We ran r2SCAN on H_i near the a-HfO2/a-Al2O3 interface (z = 1.4 Å into a-Al2O3 (z = 0 at interface 2), nearest bonded atoms 1 O at q = +1 and 2 Hf at q = -1) (remark: one site in one model; a metastable level in HSE06; the H stays a proton, with its electrons on the stack's own atoms; not converged with the cell's size; its depth differs with its charge; the same calculation in HSE06 missed its lab check) and found that its (0/-1) charge transition level above the VBM of amorphous HfO2 is 1.12 eV.
When near-interfacial V_O defect with one H atom added, a-HfO2 on a-SiO2 (within non-crystalline HfO2, 1.2 Å from interface no. 1) is calculated with HSE06 (remark: one site in one model; the passivant doesn't stay bonded at the defect; includes a wider rearrangement of the stack; this method missed its lab check), the (+3/+1) charge transition level above the VBM of amorphous HfO2 is 3.08 eV.